DFT results

tetragonal TiSrO₃ in No. 140, Rh_Ti defect, charge 0, spin 1/2, about C1 symmetry, nucleus: Ti with 6 O at 1.87 to 2.04 Å, 3.95 Å from the atom with the most spin by r2SCAN on HSE06 geometries (remark: hardly checked against measurements for such a metal; some of the distortion may be the host's own; in a test radical the isotropic part was over 25% off the all-electron value) -> A_iso(⁴⁷Ti) 1.02 MHz, ⁴⁷Ti anisotropic hyperfine coupling b (A∥ = a + 2b) 0.00 MHz
rutile (TiO₂), Y_Ti defect, charge 0, spin 1/2, about C1 symmetry, nucleus: Ti with 6 O at 1.83 to 2.11 Å, 2.11 Å from the atom with the most spin by PBEsol on HSE06 geometries -> A_iso(⁴⁷Ti) 1.90 MHz, ⁴⁷Ti anisotropic hyperfine coupling b (A∥ = a + 2b) -0.12 MHz, local spin population from Voronoi analysis -0.018 electrons